AlTiTaO6 (No. 102)
functional: r²SCAN shifted to the HSE06 gap
refractive index for 589 nm light polarised normal to the c axis: 2.20
refractive index for 589 nm light polarised parallel to the c-axis: 2.34

Tl2CdGeS4 (I-42m)
functional: r²SCAN+rVV10
rigidity modulus: 14.3 GPa
tensile modulus: 37.9 GPa
lateral contraction ratio ν: 0.32
ρ: 6.14 g cm⁻³
B: 35.0 GPa
A^U: 1.4

Ag6AuSb (No. 2), 121Sb Mössbauer parameters
functional: r²SCAN
Sb Mössbauer isomer shift with respect to InSb: -1.61 mm/s
Sb quadrupole interaction eQV_zz: 0.78 mm/s
zz component of the Sb electric-field-gradient tensor in its principal axis system: -1.78 ×10²¹ V/m²
Sb quadrupolar asymmetry parameter ηQ: 0.16

Rb2Au3Tl (No. 51)
functional: r²SCAN
interband contribution to ε2 at 3 eV: 6.7
interband contribution to ε2 at 5 eV: 3.3

C15H13N5O (No. 2)
functional: r²SCAN+rVV10
energy above the convex hull: 449 meV/atom
cohesive energy per atom: 4.90 eV atom⁻¹
ρ: 1.44 g cm⁻³

MnFe2Ru (No. 139)
functional: r²SCAN
interband contribution to ε2 at 3 eV: 22
interband contribution to ε2 at 5 eV: 8.1

MnAu8Ga2 (No. 12)
functional: r²SCAN
closest Au–Ga contact distance: 2.65 Å
closest Mn–Au contact distance: 2.76 Å

Ti3NiIr2In2Al (No. 38)
functional: r²SCAN
Re εr at 633 nm wavelength: 3.3
imaginary permittivity ε″ at 633 nm: 28

LiAgZrF6 (No. 163)
functional: r²SCAN + spin-orbit coupling
bandgap (r2SCAN, SOC included): 3.80 eV

cubic double perovskite Ba2ZnReO6
functional: r²SCAN
first-order pressure coefficient of the electronic gap: -1.5 meV/GPa
calculated dE_g/d ln V: 0.21 eV
calculated volume deformation potential of the minimum direct band gap: 0.14 eV
relative change in magnetic moment per unit volumetric strain, (dM/M)/(dV/V): 0.11
B: 143 GPa

Y2Rh2ZnAl (No. 72)
functional: r²SCAN
rigidity modulus: 26.4 GPa
tensile modulus: 72.8 GPa
lateral contraction ratio ν: 0.38
ρ: 6.84 g cm⁻³
B: 101 GPa
A^U: 0.43

Rb2LiRhF6 (No. 166)
functional: r²SCAN
occupation n_4p per Rb atom: 6.0
VBM-referenced center of mass of the occupied Rb 4p partial DOS: -9.07 eV
occupation n_4d per Rh atom: 7.1
VBM-referenced center of mass of the occupied Rh 4d partial DOS: -1.89 eV
occupation n_2p per F atom: 5.7
VBM-referenced center of mass of the occupied F 2p partial DOS: -3.98 eV